## Lu3C in No. 71, at the lattice parameters of Y3C
GGA-PBEsol results
remark: without LO-TO splitting
highest optical phonon frequency at Γ: 385 cm⁻¹